DFT results

Calculations on a free-standing (011) slab of polar orthorhombic (Pca21) HfO$_{2}$ with 6 cation layers (polar c axis, OH⁻ groups added to the positive face and H⁺ ions to the negative face, 1 of each per 37 Å² surface cell) with HSE06 on r2SCAN+rVV10 geometries (remark: not checked against measurements; sensitive to the arrangement of H) yield a vacuum level of the positively polarized surface relative to the negatively polarized surface of 1.33 eV and an ionization potential change ΔI compared with the bare slab (bulk valence band top to vacuum level, both faces averaged) of 0.22 eV.
Calculations on the Si self-interstitial (Si$_{\mathrm{i}}$) in zinc blende Si$_{0.5}$Ge$_{0.5}$ (space group F-43m) (an ordered alloy, charge 0, C1 symmetry, local vibrational mode: the highest of 4) with HSE06 at r2SCAN's lattice yield a vibrational wavenumber in the harmonic approximation using a cell with 64 sites and a single k point of 490 cm-1.
With optB88-vdW//r2SCAN+rVV10, we obtain for the reaction O-[C5H13O2Si]* + MoO2Cl2 → O-MoO2Cl* + [C5H13O2Si]Cl at a full inhibitor layer of trimethoxy(propyl)silane (bound by Si(nPr)(OMe)3 + H* → SiC5H13O2* + CH4O; 1.6 per nm²), less one molecule per cell, on amorphous Ta2O5 with 4.7 OH per nm² (1.27 nm² cell) (remark: not checked against measurements; an unconfirmed saddle; one patch of a glass that a learned potential made; the slab has a lower form) a TS energy relative to separated reactants of 0.83 eV and a surface reaction barrier starting from the adsorbed state of 2.00 eV.
With PBE0-D3(BJ), we obtain for the gas-phase reaction Fe(acac)2 → Fe(acac) + acac (acac: acetylacetonato) a reactant Fe-O distance to the leaving group of 1.953 Å, a total bond order to the leaving ligand (Wiberg-Mayer analysis) of 0.63, a q$_{Bader}$(LG), reactant (LG = leaving group) of -0.76 e and a vertical bond dissociation energy, electronic energy only of 567 kJ/mol.